Computed values

Calculations on trigonal ZnAlON (P3m1, #156) with r²SCAN yield a K0 of 181 GPa.

With derived from HSE06, and from the study of doping limits (r²SCAN, against HSE06's band edges), we obtain for chalcopyrite MgGeP2 a doping-limit window width of 1.54 eV.

Calculations on PbSb2O6-type SrSb2O6 (P-31m, #162) with r²SCAN yield an equilibrium crystal shape (ECS) elongation of 1, a flatness of the crystal's equilibrium form of 1.31, a dominant facet family's share of the equilibrium crystal shape (ECS) area of 87 %, a weighted surface energy of the Wulff shape of 0.99 J m⁻², a formation energy E_f of 5 nm NPs of -1.961 eV per atom and an ECS sphericity of 0.90.

Calculations on monoclinic BeP2(10-1) (C2/c, #15) with r²SCAN yield a specific surface energy of 1.1 J m⁻².

Calculations on Hf5Si3N (P63/mcm) with r²SCAN+rVV10 yield an atomic volume of 16 Å³ per atom.

With r²SCAN, we obtain for tetragonal LaInO(102) (P4/nmm, #129) an electron work function of 2.8 eV.

Calculations on triclinic Ru11TcO48 (P1, #1) with r²SCAN+rVV10 (remark: the magnetic order is undecided) yield a net magnetization of 0.0 μ_B/atom.

With the study of doping limits (r²SCAN+rVV10, against HSE06's band edges), we obtain for orthorhombic Rb2S3 (Cmc21, #36) an upper limit of the Fermi level under n-type doping, measured down from the CBM of 0.43 eV.